First-principles data

- TaOS (space group Cmmm): CHGNet 0.3.0 (machine-learned potential) (remark: without LO-TO splitting) ω_max(Γ) 544 cm⁻¹
- Li2FeRh2C2 (space group Pbam): PBE total magnetic moment per atom 0.00 μ_B/atom